Simulation summary

## Be–Te pair (neutral atoms, isolated), spin treatment: unrestricted, state: lowest found
scalar-relativistic r2SCAN results
twice the total spin projection (2S_z) at 1.5 Å: 0.00
twice the total spin projection (2S_z) at 1.6 Å: 0.00
twice the total spin projection (2S_z) at 1.8 Å: 0.00
twice the total spin projection (2S_z) at 2 Å: 0.00

## K–Mo pair (neutral atoms, isolated), spin treatment: unrestricted, state: lowest found
scalar-relativistic r2SCAN results
remark: spin-contaminated, so the true ground state's may differ
twice the total spin projection (2S_z) at 2.6 Å: 5
twice the total spin projection (2S_z) at 2.8 Å: 5
twice the total spin projection (2S_z) at 3 Å: 5

## P–Ba pair (neutral atoms, isolated), spin treatment: unrestricted, state: lowest found
scalar-relativistic LDA results
remark: unlike r2SCAN's
twice the total spin projection (2S_z) at 0.25 Å: 5
twice the total spin projection (2S_z) at 0.45 Å: 1
twice the total spin projection (2S_z) at 1 Å: 1

## an isolated pair of neutral La and Lu atoms, lowest electronic state found, spin-unrestricted
scalar-relativistic r2SCAN results
remark: spin-contaminated, so the true ground state's may differ
twice the total spin projection (2S_z) at 0.6 Å: 0.00
twice the total spin projection (2S_z) at 0.7 Å: 0.00

## Br–Hg pair (neutral atoms, isolated), spin treatment: unrestricted, state: lowest found
scalar-relativistic r2SCAN results
twice the total spin projection (2S_z) at 1.4 Å: 1
twice the total spin projection (2S_z) at 1.5 Å: 1
twice the total spin projection (2S_z) at 1.6 Å: 1
twice the total spin projection (2S_z) at 1.8 Å: 1
twice the total spin projection (2S_z) at 2 Å: 1
twice the total spin projection (2S_z) at 2.2 Å: 1

## He–La pair (neutral atoms, isolated), spin treatment: unrestricted, state: lowest found
scalar-relativistic r2SCAN results
twice the total spin projection (2S_z) at 0.6 Å: 3
twice the total spin projection (2S_z) at 0.7 Å: 3
twice the total spin projection (2S_z) at 0.8 Å: 3
twice the total spin projection (2S_z) at 0.9 Å: 3
twice the total spin projection (2S_z) at 1 Å: 3
twice the total spin projection (2S_z) at 1.1 Å: 3

## an isolated pair of neutral Sr and Ag atoms, lowest electronic state found, spin-unrestricted
scalar-relativistic r2SCAN results
twice the total spin projection (2S_z) at 0.3 Å: 3
twice the total spin projection (2S_z) at 0.35 Å: 1
twice the total spin projection (2S_z) at 0.45 Å: 3
twice the total spin projection (2S_z) at 0.5 Å: 1
twice the total spin projection (2S_z) at 0.6 Å: 3
twice the total spin projection (2S_z) at 0.7 Å: 3

## an isolated pair of neutral P and Xe atoms, lowest electronic state found, spin-unrestricted
scalar-relativistic r2SCAN results
twice the total spin projection (2S_z) at 0.25 Å: 1
twice the total spin projection (2S_z) at 0.3 Å: 3
twice the total spin projection (2S_z) at 0.35 Å: 3
twice the total spin projection (2S_z) at 0.4 Å: 1
twice the total spin projection (2S_z) at 0.45 Å: 1
twice the total spin projection (2S_z) at 0.5 Å: 3

## O–Rh pair (neutral atoms, isolated), spin treatment: unrestricted, state: lowest found
scalar-relativistic r2SCAN results
twice the total spin projection (2S_z) at 0.45 Å: 3
twice the total spin projection (2S_z) at 0.5 Å: 3
twice the total spin projection (2S_z) at 0.6 Å: 1
twice the total spin projection (2S_z) at 0.7 Å: 1
twice the total spin projection (2S_z) at 0.8 Å: 1
twice the total spin projection (2S_z) at 0.9 Å: 1

## isolated neutral La atom, minimum-energy state among those found, spin-unrestricted
scalar-relativistic MP2 results
net number of unpaired spins: 1

## Al–Ta pair (neutral atoms, isolated), spin treatment: unrestricted, state: lowest found
scalar-relativistic CCSD(T) results
remark: unlike r2SCAN's
twice the total spin projection (2S_z) at 1.6 Å: 0.00
twice the total spin projection (2S_z) at 1.8 Å: 0.00
twice the total spin projection (2S_z) at 2.2 Å: 4
twice the total spin projection (2S_z) at 2.4 Å: 4

## Mn–As pair (neutral atoms, isolated), spin treatment: unrestricted, state: lowest found
scalar-relativistic Hartree-Fock results
remark: unlike r2SCAN's
twice the total spin projection (2S_z) at 0.7 Å: 2
twice the total spin projection (2S_z) at 1 Å: 4
twice the total spin projection (2S_z) at 1.1 Å: 6
twice the total spin projection (2S_z) at 1.2 Å: 6
twice the total spin projection (2S_z) at 1.3 Å: 6
twice the total spin projection (2S_z) at 1.4 Å: 6

## He–In pair (neutral atoms, isolated), spin treatment: unrestricted, state: lowest found
scalar-relativistic ωB97M-V results
remark: unlike r2SCAN's
twice the total spin projection (2S_z) at 0.3 Å: 1
twice the total spin projection (2S_z) at 0.35 Å: 1
twice the total spin projection (2S_z) at 0.4 Å: 1
twice the total spin projection (2S_z) at 0.45 Å: 1
twice the total spin projection (2S_z) at 0.5 Å: 1
twice the total spin projection (2S_z) at 0.6 Å: 1

## S–I pair (neutral atoms, isolated), spin treatment: unrestricted, state: lowest found
scalar-relativistic Hartree-Fock results
remark: unlike r2SCAN's
twice the total spin projection (2S_z) at 0.45 Å: 3

## Cd–Ba pair (neutral atoms, isolated), spin treatment: unrestricted, state: lowest found
scalar-relativistic ωB97M-V results
remark: unlike r2SCAN's
twice the total spin projection (2S_z) at 0.6 Å: 2
twice the total spin projection (2S_z) at 3 Å: 0.00
twice the total spin projection (2S_z) at 3.25 Å: 0.00

## Ga–Br pair (neutral atoms, isolated), spin treatment: unrestricted, state: lowest found
scalar-relativistic r2SCAN results
twice the total spin projection (2S_z) at 1.2 Å: 0.00
twice the total spin projection (2S_z) at 1.3 Å: 0.00
twice the total spin projection (2S_z) at 1.4 Å: 0.00
twice the total spin projection (2S_z) at 1.5 Å: 0.00
twice the total spin projection (2S_z) at 1.6 Å: 0.00
twice the total spin projection (2S_z) at 1.8 Å: 0.00

## an isolated pair of neutral B and Y atoms, lowest electronic state found, spin-unrestricted
scalar-relativistic LDA results
remark: unlike r2SCAN's
twice the total spin projection (2S_z) at 0.35 Å: 0.00
twice the total spin projection (2S_z) at 1.8 Å: 0.00

## Ba–Bi pair (neutral atoms, isolated), spin treatment: unrestricted, state: lowest found
scalar-relativistic r2SCAN results
twice the total spin projection (2S_z) at 0.4 Å: 1
twice the total spin projection (2S_z) at 0.45 Å: 1
twice the total spin projection (2S_z) at 0.5 Å: 1
twice the total spin projection (2S_z) at 0.6 Å: 1
twice the total spin projection (2S_z) at 0.8 Å: 1
twice the total spin projection (2S_z) at 0.9 Å: 5

## an isolated pair of neutral V and Rb atoms, lowest electronic state found, spin-unrestricted
scalar-relativistic r2SCAN results
twice the total spin projection (2S_z) at 0.6 Å: 2
twice the total spin projection (2S_z) at 0.7 Å: 0.00
twice the total spin projection (2S_z) at 0.8 Å: 0.00
twice the total spin projection (2S_z) at 0.9 Å: 2
twice the total spin projection (2S_z) at 1 Å: 4
twice the total spin projection (2S_z) at 1.1 Å: 4

## Ar–Xe pair (neutral atoms, isolated), spin treatment: unrestricted, state: lowest found
scalar-relativistic CCSD(T) results
remark: unlike r2SCAN's
twice the total spin projection (2S_z) at 1.3 Å: 0.00

## Fe–W pair (neutral atoms, isolated), spin treatment: unrestricted, state: lowest found
scalar-relativistic r2SCAN results
twice the total spin projection (2S_z) at 0.3 Å: 4
twice the total spin projection (2S_z) at 0.35 Å: 4
twice the total spin projection (2S_z) at 0.4 Å: 4
twice the total spin projection (2S_z) at 0.45 Å: 4
twice the total spin projection (2S_z) at 0.5 Å: 4
twice the total spin projection (2S_z) at 0.6 Å: 4

## Tl–Pb pair (neutral atoms, isolated), spin treatment: unrestricted, state: lowest found
scalar-relativistic r2SCAN results
twice the total spin projection (2S_z) at 1 Å: 1
twice the total spin projection (2S_z) at 1.1 Å: 1
twice the total spin projection (2S_z) at 1.2 Å: 1
twice the total spin projection (2S_z) at 1.3 Å: 1
twice the total spin projection (2S_z) at 1.4 Å: 1
twice the total spin projection (2S_z) at 1.5 Å: 1

## F–Na pair (neutral atoms, isolated), spin treatment: unrestricted, state: lowest found
scalar-relativistic r2SCAN results
remark: spin-contaminated, so the true ground state's may differ
twice the total spin projection (2S_z) at 0.125 Å: 0.00
twice the total spin projection (2S_z) at 0.25 Å: 0.00
twice the total spin projection (2S_z) at 0.35 Å: 0.00
twice the total spin projection (2S_z) at 1 Å: 0.00

## P–S pair (neutral atoms, isolated), spin treatment: unrestricted, state: lowest found
scalar-relativistic MP2 results
remark: unlike r2SCAN's
twice the total spin projection (2S_z) at 0.5 Å: 1

## Fe–Sb pair (neutral atoms, isolated), spin treatment: unrestricted, state: lowest found
scalar-relativistic Hartree-Fock results
remark: unlike r2SCAN's
twice the total spin projection (2S_z) at 2 Å: 3
twice the total spin projection (2S_z) at 2.2 Å: 3

## Cu–Y pair (neutral atoms, isolated), spin treatment: unrestricted, state: lowest found
scalar-relativistic Hartree-Fock results
remark: unlike r2SCAN's
twice the total spin projection (2S_z) at 2.2 Å: 2

## Cr–Kr pair (neutral atoms, isolated), spin treatment: unrestricted, state: lowest found
scalar-relativistic MP2 results
remark: unlike r2SCAN's
twice the total spin projection (2S_z) at 0.7 Å: 0.00

## Al–Cl pair (neutral atoms, isolated), spin treatment: unrestricted, state: lowest found
scalar-relativistic ωB97M-V results
remark: unlike r2SCAN's
twice the total spin projection (2S_z) at 0.6 Å: 0.00

## Ag–Sb pair (neutral atoms, isolated), spin treatment: unrestricted, state: lowest found
scalar-relativistic r2SCAN results
twice the total spin projection (2S_z) at 1.5 Å: 2
twice the total spin projection (2S_z) at 1.6 Å: 2
twice the total spin projection (2S_z) at 1.8 Å: 2
twice the total spin projection (2S_z) at 2 Å: 2
twice the total spin projection (2S_z) at 2.2 Å: 2
twice the total spin projection (2S_z) at 2.4 Å: 2

## Be–Ni pair (neutral atoms, isolated), spin treatment: unrestricted, state: lowest found
scalar-relativistic MP2 results
remark: unlike r2SCAN's
twice the total spin projection (2S_z) at 0.25 Å: 0.00
twice the total spin projection (2S_z) at 0.3 Å: 0.00
twice the total spin projection (2S_z) at 0.35 Å: 0.00
twice the total spin projection (2S_z) at 0.4 Å: 0.00
twice the total spin projection (2S_z) at 0.45 Å: 0.00
twice the total spin projection (2S_z) at 0.5 Å: 0.00

## an isolated pair of neutral C and Si atoms, lowest electronic state found, spin-unrestricted
scalar-relativistic r2SCAN results
twice the total spin projection (2S_z) at 0.7 Å: 0.00
twice the total spin projection (2S_z) at 0.8 Å: 0.00
twice the total spin projection (2S_z) at 0.9 Å: 0.00
twice the total spin projection (2S_z) at 1 Å: 0.00
twice the total spin projection (2S_z) at 1.1 Å: 0.00
twice the total spin projection (2S_z) at 1.4 Å: 2

## an isolated pair of neutral F and Au atoms, lowest electronic state found, spin-unrestricted
scalar-relativistic r2SCAN results
twice the total spin projection (2S_z) at 1.2 Å: 0.00
twice the total spin projection (2S_z) at 1.3 Å: 0.00
twice the total spin projection (2S_z) at 1.4 Å: 0.00
twice the total spin projection (2S_z) at 1.5 Å: 0.00
twice the total spin projection (2S_z) at 1.6 Å: 0.00
twice the total spin projection (2S_z) at 1.8 Å: 0.00